Simulation summary

With HSE06-D3(BJ)//r²SCAN+rVV10, we obtain for MoCl5 adsorbed on a full inhibitor layer of HCOOH (bound by HCOOH + OH* → CHO2* + H2O; 4.5 per nm²) on amorphous Al2O3 with 7.2 OH/nm² (cell footprint 1.11 nm²) (remark: not checked against measurements; one patch of a glass that a learned potential made; the slab has a lower form) an energy of molecular adsorption, with negative values meaning bound of -1.48 eV. With HSE, we obtain for the O-site N dopant in low-density a-InGaZnO4 (5.53 g/cc) (where the host O had bonds of 1.85 Å to Ga and 1.87 and 1.97 Å to Zn, Fermi level at the bottom of the conduction band, with respect to 1/2 N2 and 1/2 O2) (remark: a learned potential made the glass; not checked against measurements, and a related check on crystals missed; a single hole may be bound too weakly; one site in one model) a formation energy of the defect in the 0 charge state of 4.37 eV. Calculations on MoO2Cl adsorbed on Mo(111) with RPBE//rev-vdW-DF2 (remark: the same calculation in rev-vdW-DF2 missed its lab check on binding energies) yield an adsorption free energy in the harmonic approximation at 200 °C and 10 Pa of -3.81 eV, an adsorption free energy in the harmonic approximation at 300 °C and 10 Pa of -3.50 eV and an adsorption free energy in the harmonic approximation at 400 °C and 10 Pa of -3.19 eV. Calculations on the reaction [C2H3O2]* + WF6 → F* + [C2H3O2]WF5 at a full inhibitor layer of acetic acid (bound by AcOH + OH* → C2H3O2* + H2O; 3.4 per nm²), less one molecule per cell, on amorphous SiO2 with 4.1 OH/nm² (supercell area 1.45 nm², p_gas = 10 Pa) with transition-state theory on HSE06-D3(BJ)//r²SCAN+rVV10 (remark: not checked against measurements; an unconfirmed saddle; one patch of a glass that a learned potential made; the slab has a lower form; with estimated vibrations) yield a log10 of the net rate per site in s⁻¹ at 250 °C, for this reaction in the absence of competing ones of -7.7, a log10 of the net rate per site in s⁻¹ at 400 °C, for this reaction in the absence of competing ones of -6.5 and a log10 of the net rate per site in s⁻¹ at 550 °C, for this reaction in the absence of competing ones of -5.6. With optB88-vdW//rev-vdW-DF2, we obtain for the splitting of an AlI adsorbate into aluminum and iodine adatoms on the Al3Ta(110) face terminated by its aluminum layer (remark: this method puts whole depositions too far uphill; the surface itself rearranges) a surface reaction energy ΔE, each adsorbate in its own cell of -0.30 eV. With r²SCAN, we obtain for cleavage along a (111) plane doped with Ta at Al sites in Al (Fm-3m, #225) (Γ_Ta = 3.63 nm⁻² (1 per 4 primitive 2D cells), cell charge q = 0, cut between atomic planes spaced by 2.30 Å, post-cleavage state with Ta on the geometry-optimized surface) a work function (of the face with Ta) of 4.16 eV. Calculations on F on O's site in amorphous In-Ga oxide (In:Ga = 3:1) with r²SCAN (remark: a learned potential made the glass; not checked against measurements; some sites trap no further electrons; some of its traps are shallow in r2SCAN, and may ionise in a larger cell) yield a spread (1σ) of the +1/-1 defect transition level over sites of 0.39 eV. Calculations on the gas-phase dissociative ionization e⁻ + Ru(CO)4(CNMe) → Ru(CO)4⁺ + CNMe + 2 e⁻ (CNMe: methyl isocyanide) with r²SCAN-D4//ωB97X-D3(BJ) (remark: not checked against measurements) yield an E_th (thermochemical, 0 K) of 9.46 eV. Calculations on fluorine interstitial defect in a-In-Zn-O, In/Zn = 1/5 (fluoride site at q = -1, F–Zn bond lengths 1.95, 2.04 and 2.10 Å, E_F at the CBM, referenced to ½F2) with r²SCAN (remark: a learned potential made the glass; not checked against measurements; one site in one model) yield a formation energy of the defect in the -1 charge state of -2.64 eV. With r²SCAN, we obtain for a Si dangling bond with two Ge back bonds and one Si back bond near the interface between a HfO2/SiO2 stack and Si0.75Ge0.25(001) strained to the Si lattice constant (0.6 Å into the Si0.75Ge0.25 from interface 4, the lower (001) face of Si0.75Ge0.25 against SiO2, total charge 0, reaction: Si-H + HF → Si-F + H2) (remark: one path at one site in one model; not checked against measurements) a forward barrier height of 1.64 eV. With HSE06-D3(BJ)//r²SCAN+rVV10, we obtain for the reaction AlBr2* + F* + SiBr4(g) → AlBr3* + SiFBr3(g) at a top Al atom (originally bonded to 5 F) on non-crystalline AlF3 (simulation cell with a 1.39 nm² cross-section parallel to the surface) (remark: not checked against measurements; a state may be metastable; one site of one small amorphous model) a reaction energy of the ligand's uptake of 0.54 eV. Calculations on the elementary step SiCl3* → SiCl2* + Cl* on the Si-terminated (011) surface of MnP-type RhSi (axes b < a < c) with harmonic transition-state theory on rev-vdW-DF2 (remark: this method missed its lab check on barriers; no saddle, as the path falls straight to the products) yield a 200 °C forward rate constant, log10(k/s⁻¹) of 13.0, a 300 °C forward rate constant, log10(k/s⁻¹) of 13.1, a 400 °C forward rate constant, log10(k/s⁻¹) of 13.1 and a log10 of the reverse rate coefficient in s⁻¹ per surface site at 300 °C, for unit coverages of the reacting species of 7.0. With harmonic transition-state theory on RPBE//rev-vdW-DF2, we obtain for the reaction Ti(CH3CH(CH2)CH3)F3* → Ti(CH3C(CH2)CH3)F3* + H* on Al-terminated Al3Ti(110) (remark: the barrier may be too low, as DFT didn't follow the whole path) a 200 °C forward rate constant, log10(k/s⁻¹) of 5.8, a 300 °C forward rate constant, log10(k/s⁻¹) of 7.0, a 400 °C forward rate constant, log10(k/s⁻¹) of 7.9 and a log10 of the reverse rate coefficient in s⁻¹ per surface site at 300 °C, for unit coverages of the reacting species of 13.1. Calculations on breakdown of CCHC already adsorbed on rhodium (211) into CHC* and adsorbed C with RPBE//rev-vdW-DF2 (remark: not checked against measurements) yield a surface reaction energy ΔE, each adsorbate in its own cell of -0.83 eV. Calculations on the gas-phase reaction Be(OEt)2 → Be(OEt) + OEt with a collision-limit estimate on CCSD(T)//PBE0-D3(BJ) (remark: not checked against measurements) yield an upper bound on log10(k∞/s⁻¹) at 200 °C of -37.5, an upper bound on log10(k∞/s⁻¹) at 300 °C of -27.5 and an upper bound on log10(k∞/s⁻¹) at 400 °C of -20.5. With detailed balance with unit sticking on RPBE//rev-vdW-DF2, we obtain for CH3NH2 adsorbed on Si-terminated Mo3Si(110) (remark: the same calculation in rev-vdW-DF2 missed its lab check on binding energies) a log10 of the rate constant for desorption in s⁻¹ at 200 °C of 11.4, a log10 of the rate constant for desorption in s⁻¹ at 300 °C of 12.4 and a log10 of the rate constant for desorption in s⁻¹ at 400 °C of 13.0. With HSE06 on r²SCAN geometries, we obtain for an In atom (bonded to 5 O; 3.94 Å from the defect) at an O vacancy (charge 0; the missing O was bonded to 1 In and 3 Zn; nearest metals Zn at 1.4 Å, Zn at 1.8 Å, Zn at 1.9 Å, In at 2.3 Å and Zn at 3.0 Å) in amorphous indium zinc oxide with an atomic In:Zn ratio of 1:1 (remark: such values missed their lab check, which had only other elements; a learned potential made the glass) a ¹¹⁵In NMR quadrupolar coupling parameter C_Q of 161 MHz. Calculations on the reaction Ru(EtCp)2 → C14H17Ru* + H* (by C-H scission; Ru(EtCp)2 = bis(ethylcyclopentadienyl)ruthenium) at a full inhibitor layer of ethanol (bound by EtOH → C2H5O* + ½ H2; 5.7 per nm²), less one molecule per cell, on bare Ru(0001) slab (cell footprint 1.57 nm²) with optB88-vdW//r²SCAN+rVV10 (remark: not checked against measurements; an unconfirmed saddle; the inhibitors move aside, over an unknown barrier) yield a transition-state energy relative to the separated reactants of 0.35 eV, a barrier height measured from the adsorbed state of 1.22 eV and a transition-state destabilization by the inhibitor (positive if raised), inhibited minus uninhibited surface at their respective best sites of 2.02 eV. Calculations on substitutional Co on the N site in Ta4N5 (I4/m, #87) (lowest-energy inequivalent site) with PBEsol on r²SCAN geometries (remark: not checked against measurements) yield a defect formation energy of dissolved Co, chemical potentials set by bulk Co and N2 of 3.32 eV. With ωB97M-V//ωB97X-D3(BJ), we obtain for the gas-phase ion-pair formation e⁻ + HfCpBr → HfBr⁺ + Cp⁻ + e⁻ (remark: not checked against measurements; a ground state's spin is unsure; spin-contaminated) an E_th (thermochemical, 0 K) of 9.83 eV. Calculations on the reaction Mg* + 2 Cl* + iPrOH(g) → Mg vacancy + MgCl(OiPr)(g) + HCl(g) at a top Mg atom (originally bonded to 5 Cl) on (10-14) facet of MgCl2 (simulation cell with a 1.56 nm² cross-section parallel to the surface) with rev-vdW-DF2//r²SCAN+rVV10 (remark: r2SCAN+rVV10 missed its lab check on which materials etch) yield an overall energy of reaction per atom etched of 3.84 eV. With r²SCAN+rVV10, we obtain for H interstitial within a freestanding 2H-MoTe2 monolayer (remark: not checked against measurements) a defect formation energy in the neutral charge state, with the chemical potential set by H2 gas of 0.70 eV. With r²SCAN+rVV10, we obtain for SiH3(NEt2) adsorbed on hydroxylated monoclinic HfO2(-111), with 2.3 terminal OH and 2.3 bridging OH per nm² (molecularly adsorbed at 0.76 per nm²) a closest bonding distance of adsorbate N to surface Hf of 2.55 Å, a closest bonding distance of adsorbate H to surface Hf of 2.09 Å, a closest bonding distance of adsorbate Si to surface O of 1.80 Å, a largest Δd(Si-H) on adsorption of 0.262 Å, a largest Δd(Si-N) on adsorption of 0.142 Å and a largest Δd(C-N) on adsorption of 0.036 Å. With r²SCAN on HSE06 geometries, we obtain for a defect pair of Sb at a substitutional site and N in an interstitial position in Si-I (charge +1, spin 1/2, about Cs symmetry, nucleus: Si with 3 Si at 2.34 to 2.36 Å and 1 Sb at 2.66 Å, 5.89 Å from the atom with the most spin) (remark: sensitive to the k-mesh) a Voronoi atomic spin population ρ of 0.113 electrons. Calculations on gaseous AlH(OEt) (name: ethoxohydridoaluminium) with CCSD(T)//ωB97X-D3(BJ) (remark: not checked against measurements) yield a vertical ionization energy of 7.61 eV, a first adiabatic ionization energy of 6.72 eV, a vertical electron affinity of 0.83 eV, an EA (adiabatic) of 1.21 eV and an anion VDE of 1.55 eV. With harmonic transition-state theory on optB88-vdW//rev-vdW-DF2, we obtain for the conversion of adsorbed AlH(CH3)2 and adsorbed RuCl4 into adsorbed AlH(CH3)2Cl and adsorbed RuCl3 on Al-terminated RuAl(100) (remark: the same calculation in rev-vdW-DF2 missed its lab check on barriers; a bond is so stretched that an adsorbate may be little more than its pieces) a log10 of the reverse rate coefficient in s⁻¹ per surface site at 300 °C, for unit coverages of the reacting species of 5.2. With rev-vdW-DF2, we obtain for the elementary step (CH3)3CN(ad) → CH3C(CH3)N(ad) + CH3(ad) on ε-TaN(10-11) terminated by N atoms (remark: not checked against measurements) a surface reaction energy ΔE, each adsorbate in its own cell of -0.13 eV. With TASK, we obtain for Al2O3/GaN(0001) interface with a nearby nitrogen vacancy (d = 1.5 Å from interface 1 into GaN, (0001) Ga-face of GaN abutting Al2O3, NN: 4 Ga) (remark: one site in one model; one charge is only metastable; not converged with the cell's size; the same calculation in HSE06 missed its lab check) an ε(-1/-2) − E_VBM, GaN of 3.80 eV, an ε(-1/-3) − E_VBM, GaN of 3.80 eV and an ε(-2/-3) − E_VBM, GaN of 3.79 eV. Calculations on the gas-phase dissociative electron attachment e⁻ + FeCpH(CO)2 → FeH(CO)2 + Cp⁻ with ωB97M-V//ωB97X-D3(BJ) (remark: not checked against measurements; the double hybrid and the other functionals disagree; a ground state's spin is unsure) yield an E_th (thermochemical, 0 K) of 2.17 eV. Calculations on a single Ru adatom on Ta(110) with W in a quarter of its top layer with RPBE (remark: the same calculation in r2SCAN+rVV10 missed its lab check on metal adatoms; the added element's arrangement is assumed) yield an adsorption energy referenced to the isolated gas-phase atom (negative if bound) of -6.474 eV. With optB86b-vdW on r²SCAN geometries, we obtain for solute Au atoms in NiAl (Pm-3m, #221) (Δμ_i ≤ 0 and vacancy E_f ≥ 0 as the only bounds on the rich limits, no limits from other compounds) (remark: the same calculation in r2SCAN missed its lab check) a Ni-rich equilibrium activation enthalpy of diffusion via V_Al, with its most stable site as the zero of energy of 2.92 eV and an activation energy for Al-vacancy-mediated diffusion at equilibrium under Al-rich conditions, referenced to the most stable site of 5.02 eV. With CCSD(T)//ωB97X-D3(BJ), we obtain for the gas-phase dissociative ionization e⁻ + GaH2(AsH3) → GaH(AsH3)⁺ + H + 2 e⁻ (remark: not checked against measurements) an E_th (thermochemical, 0 K) of 9.29 eV.